Computed values

Compound, Symmetry, Case, Method, Density of states within about 0.4 eV of the Fermi level [states/eV per atom]
YPd7Si2, I4/mmm, "neutral O_i center, 30 atoms/cell", DFT-PBEsol, 0.286
MoCoGe, Pnma, -, DFT-r2SCAN, 0.837